DFT results

GGA-PBEsol predicts that rubidium manganese bromide (Rb2MnBr4) [Fmmm] (+2% uniaxial deformation along [001]) has a hole mass (harmonic mean over directions) of 1.421 m_e, a largest spin moment on one atom of 4.179 μB, an energy relative to the unstrained cell of 1.029 meV/atom and a uniaxial stress, positive in tension of 0.535 GPa.

Measurements on ZnAg2SiS4 (monoclinic, Pc) find a band gap of 3.28 eV (direct). LDA predicts that kesterite ZnAg2SiS4 has a computed smallest direct gap of 1.563 eV.

PET-OMAD-S (machine-learned potential) predicts that ordered GaP0.2As0.6Sb0.2 [Imm2] (remark: without LO-TO splitting) has a highest zone-center phonon frequency of 332 cm-1.

In the lab, MnB2 (P6/mmm) shows a saturation moment per atom of 0.0833 μB (AlB2 type, bulk magnetic measurements). LDA gives AlB2-type MnB2 (remark: not the ground state) a net magnetic moment of 0.61 μB/atom.

GGA-PBEsol predicts that DyCuPb intermetallic [P4_2/mmc] has a density of 9.746 g/cm³ and a mean distance to the nearest neighbour of 2.889 Å.

r²SCAN gives Pb2ScNbO6 [C2/m] a mean electron effective mass of 0.80 m_e.

r²SCAN+D3(BJ)-ATM gives C12H4F4Cl2O2 [P-1] (remark: doubtful) a mean electron effective mass of 2.67 m_e.

rVV10 gives CoIr4Zn intermetallic [P4/mmm] a bulk modulus of 241 GPa.